{"compound": "diamond cubic Si", "space_group": "Fd-3m", "system": "Ti(i), charge +2, spin 1, about C3v symmetry, nucleus: Si with 4 Si at 2.34 to 2.36 Å, 4.82 Å from the atom with the most spin, mean of 3 alike", "method": "HSE06", "remark": "the isotropic part lacks core polarization", "isotropic HFCC of ²⁹Si [MHz]": -11.7, "anisotropic ²⁹Si hyperfine constant b (A∥ = a + 2b) [MHz]": -0.73}
{"compound": "4H-SiC", "system": "nearest-neighbor H(i)–N(i) pair, 4H polytype, charge +1, spin 1/2, about Cs symmetry, nucleus: Si with 4 C at 1.84 to 1.88 Å, 2.65 Å from the atom with the most spin, mean of 2 alike", "method": "DD-PBE0 on HSE06 geometries", "remark": "the isotropic part lacks core polarization", "isotropic HFCC of ²⁹Si [MHz]": -42.0, "anisotropic ²⁹Si hyperfine constant b (A∥ = a + 2b) [MHz]": -12.7}
{"compound": "beta-Si3N4", "space_group": "P63/m", "system": "Mn on Si's site, charge 0, spin 3/2, about Cs symmetry, nucleus: Si with 4 N at 1.73 to 1.75 Å, 3.1 Å from the atom with the most spin, mean of 2 alike", "method": "HSE06", "remark": "the isotropic part lacks core polarization", "isotropic HFCC of ²⁹Si [MHz]": -7.83, "anisotropic ²⁹Si hyperfine constant b (A∥ = a + 2b) [MHz]": -0.92}
{"compound": "α-quartz SiO2", "space_group": "P3221", "system": "Os on Si's site, charge +1, spin 1/2, about C2 symmetry, nucleus: Si with 4 O at 1.60 to 1.62 Å, 5.56 Å from the atom with the most spin, mean of 2 alike", "method": "DD-PBE0 on HSE06 geometries", "remark": "the isotropic part lacks core polarization", "isotropic HFCC of ²⁹Si [MHz]": -0.24, "anisotropic ²⁹Si hyperfine constant b (A∥ = a + 2b) [MHz]": -0.11}
{"compound": "sinoite (Si2N2O)", "system": "nearest-neighbor C(N)–C(N) pair, charge +1, spin 1/2, about C1 symmetry, nucleus: Si with 1 O at 1.61 Å, 2 N at 1.72 Å and 1 C at 1.87 Å, 1.87 Å from the atom with the most spin", "method": "DD-PBE0 on HSE06 geometries", "remark": "this charge is never the stable one; the isotropic part lacks core polarization", "isotropic HFCC of ²⁹Si [MHz]": 30.5, "anisotropic ²⁹Si hyperfine constant b (A∥ = a + 2b) [MHz]": 1.75}